SCAN run on hafnia (R-3, rhombohedral), He interstitial (He_i) finished: Δμ_tot of the cell upon incorporation of a single He atom = 0.00 μB
DFT-r2SCAN run on Mg3Sc7N9 (Amm2, orthorhombic), He interstitial (He_i) finished: Δμ_tot of the cell upon incorporation of a single He atom = 0.00 μB
DFT-r2SCAN run on Zr3GaN (Cmcm), interstitial He finished: Δμ_tot of the cell upon incorporation of a single He atom = 0.00 μB
DFT-r2SCAN run on HfV2O7 (C2/c), interstitial He finished: Δμ_tot of the cell upon incorporation of a single He atom = 0.00 μB
DFT-r2SCAN run on CaPdCu4 (F-43m, cubic), He interstitial (He_i) finished: Δμ_tot of the cell upon incorporation of a single He atom = 0.00 μB
DFT-r2SCAN run on Ni2IrGa3 (Cmmm, orthorhombic), He interstitial (He_i) finished: Δμ_tot of the cell upon incorporation of a single He atom = 0.00 μB
DFT-r2SCAN run on Y2AlN (Cmcm, orthorhombic), He interstitial (He_i) finished: Δμ_tot of the cell upon incorporation of a single He atom = -1.21 μB
DFT-r2SCAN run on Sr3AlO4F (I4/mcm, tetragonal), He interstitial (He_i) finished: Δμ_tot of the cell upon incorporation of a single He atom = 0.00 μB
DFT-r2SCAN run on Lu2Re3Al (P6_3/mmc, hexagonal), He interstitial (He_i) finished: Δμ_tot of the cell upon incorporation of a single He atom = 0.00 μB
DFT-r2SCAN run on Pd7Al12 (P3m1, trigonal), He interstitial (He_i) finished: Δμ_tot of the cell upon incorporation of a single He atom = 0.00 μB
DFT-r2SCAN run on Lu4Al2C5 (P-1, triclinic), He interstitial (He_i) finished: Δμ_tot of the cell upon incorporation of a single He atom = 0.00 μB
DFT-r2SCAN run on ScZr3N5 (Cm, monoclinic), He interstitial (He_i) finished: Δμ_tot of the cell upon incorporation of a single He atom = 0.00 μB
DFT-r2SCAN run on Nb4Pt5Sn5 (I-4, tetragonal), He interstitial (He_i) finished: Δμ_tot of the cell upon incorporation of a single He atom = 0.00 μB
DFT-r2SCAN run on Zr4CN (I41md), interstitial He finished: Δμ_tot of the cell upon incorporation of a single He atom = 0.00 μB
DFT-r2SCAN run on NaYAgScO4 (P21/m), interstitial He finished: Δμ_tot of the cell upon incorporation of a single He atom = 0.00 μB
revTPSS run on Sc2NbAlC2 (P6_3/mmc, hexagonal), He interstitial (He_i) finished: Δμ_tot of the cell upon incorporation of a single He atom = 0.00 μB
DFT-r2SCAN run on Na3VO4 (P-1), interstitial He finished: Δμ_tot of the cell upon incorporation of a single He atom = 0.00 μB
DFT-r2SCAN run on Ba4PdIn2O8 (I4/mmm, tetragonal), He interstitial (He_i) finished: Δμ_tot of the cell upon incorporation of a single He atom = 0.00 μB
DFT-r2SCAN run on Ca2Y3Ni10Al2 (Imm2, orthorhombic), He interstitial (He_i) finished: Δμ_tot of the cell upon incorporation of a single He atom = 0.00 μB
DFT-r2SCAN run on Hf5Ga3 (P6_3/mcm, hexagonal), He interstitial (He_i) finished: Δμ_tot of the cell upon incorporation of a single He atom = 0.00 μB
DFT-r2SCAN run on NaPd2PtGeSi (Imm2, orthorhombic), He interstitial (He_i) finished: Δμ_tot of the cell upon incorporation of a single He atom = 0.00 μB
DFT-r2SCAN run on orthorhombic CaHfO3 (Pnma), interstitial He finished: Δμ_tot of the cell upon incorporation of a single He atom = 0.00 μB
DFT-r2SCAN run on Lu2OsAl3 (P6_3/mmc, hexagonal), He interstitial (He_i) finished: Δμ_tot of the cell upon incorporation of a single He atom = 0.60 μB
DFT-r2SCAN run on Y4Ir2N (Fd-3m, cubic), He interstitial (He_i) finished: Δμ_tot of the cell upon incorporation of a single He atom = 1.37 μB